DFT results

According to RPBE on r2SCAN geometries, Ag_Rh at the (111) intrinsic stacking fault in Rh (Fm3̄m, No. 225) (remark: not checked against measurements) has a segregation energy (on the site nearest the fault plane, negative if bound) of -0.095 eV.